First-principles data

Ag4InY (space group #216)
functional: DFT-r2SCAN
atomic volume: 20.0 Å^3/atom

Pb2Hg4Se3S3 (space group P1), +3% biaxial strain in the (001) plane
functional: BEEF-vdW
remark: doubtful: it relaxed to a cell whose proportions differ from the given one's by over 8%
atomic volume: 32.9 Å^3/atom

Al4SrY (space group #216), biaxially strained by +0.5% in the (110) plane
functional: PET-OMAD-S (machine-learned potential)
atomic volume: 21.3 Å^3/atom

Pb3As4 (space group P-43m)
functional: DFT-PBEsol
atomic volume: 28.6 Å^3/atom

ordered Hf0.25Zr0.25Ti0.5TaGe (space group #38), under 8 GPa
functional: DFT-PBEsol
atomic volume: 16.6 Å^3/atom

H3Na2Rb (space group #71)
functional: DFT-HSE06
atomic volume: 18.5 Å^3/atom

CaGePRh2 (space group #107)
functional: r2SCAN+rVV10
atomic volume: 16.7 Å^3/atom

Mg2Na2SnTe4 (space group #12)
functional: PET-OMat-S (machine-learned potential)
atomic volume: 32.9 Å^3/atom